At the HSE06 level, GeSi2 (1 1 0) [I41/amd] (H-terminated 9.6 Å slab) shows a film thickness t between the outermost non-hydrogen atom centers of 8.257 Å and a smallest separation between two non-hydrogen atoms of 2.338 Å.
At the r2SCAN level, ordered Sn0.5Ge0.25Si0.25 (10-10) [P-3m1] (H-terminated 14.6 Å slab) shows a film thickness t between the outermost non-hydrogen atom centers of 12.76 Å and a smallest separation between two non-hydrogen atoms of 2.429 Å.
According to HSE06, the (001) surface of Si [C2/m] (12.5 Å film, hydrogen-capped) has a film thickness t between the outermost non-hydrogen atom centers of 10.23 Å and a smallest separation between two non-hydrogen atoms of 2.333 Å.
According to r2SCAN, SnGe2 (0 0 1) [Cmcm] (H-terminated 13.7 Å slab) has a film thickness t between the outermost non-hydrogen atom centers of 11.59 Å and a smallest separation between two non-hydrogen atoms of 2.452 Å.
According to r2SCAN, the (110) surface of SnGe4 [I41/a] (9.8 Å film, hydrogen-capped) has a film thickness t between the outermost non-hydrogen atom centers of 8.968 Å and a smallest separation between two non-hydrogen atoms of 2.433 Å.
According to HSE06, SnGe4Si (0 1 0) [Cm] (H-terminated 4.1 Å slab) has a film thickness t between the outermost non-hydrogen atom centers of 2.358 Å and a smallest separation between two non-hydrogen atoms of 2.384 Å.
At the r2SCAN level, the (100) surface of SnGe3 [P2/m] (20.5 Å film, hydrogen-capped) shows a film thickness t between the outermost non-hydrogen atom centers of 18.04 Å and a smallest separation between two non-hydrogen atoms of 2.447 Å.
According to r2SCAN, ordered Sn0.5Ge0.5 (10-11) [P63/mmc] (H-terminated 10.9 Å slab) has a film thickness t between the outermost non-hydrogen atom centers of 10.37 Å and a smallest separation between two non-hydrogen atoms of 2.440 Å.
At the r2SCAN level, ordered Si0.5Ge0.25Sn0.25 (1 0 0) [Ama2] (H-terminated 6.0 Å slab) shows a film thickness t between the outermost non-hydrogen atom centers of 4.545 Å and a smallest separation between two non-hydrogen atoms of 2.383 Å.
According to HSE06, ordered Ge0.4Si0.6 (1 1 0) [C2/c] (H-terminated 9.4 Å slab) has a film thickness t between the outermost non-hydrogen atom centers of 8.693 Å and a smallest separation between two non-hydrogen atoms of 2.337 Å.
According to HSE06, ordered Ge0.75Si0.25 (0 1 0) [Pmm2] (H-terminated 13.0 Å slab) has a film thickness t between the outermost non-hydrogen atom centers of 10.54 Å and a smallest separation between two non-hydrogen atoms of 2.370 Å.
According to HSE06, the (100) surface of SiSn [C2] (3.8 Å film, hydrogen-capped) has a film thickness t between the outermost non-hydrogen atom centers of 3.351 Å and a smallest separation between two non-hydrogen atoms of 2.335 Å.
According to HSE06, ordered Ge0.8Si0.2 (0 0 1) [I41/amd] (H-terminated 14.0 Å slab) has a film thickness t between the outermost non-hydrogen atom centers of 12.53 Å and a smallest separation between two non-hydrogen atoms of 2.414 Å.
According to HSE06, ordered Ge0.2Si0.8 (0 0 1) [I41/amd] (H-terminated 13.7 Å slab) has a film thickness t between the outermost non-hydrogen atom centers of 12.29 Å and a smallest separation between two non-hydrogen atoms of 2.345 Å.
At the HSE06 level, the (1 0 1) face of germanium (Ge) [P42/mnm] (H-terminated 9.7 Å slab) shows a film thickness t between the outermost non-hydrogen atom centers of 7.595 Å and a smallest separation between two non-hydrogen atoms of 2.439 Å.
According to HSE06, the (10-11) surface of Ge5Si [P-62m] (8.8 Å film, hydrogen-capped) has a film thickness t between the outermost non-hydrogen atom centers of 8.661 Å and a smallest separation between two non-hydrogen atoms of 2.363 Å.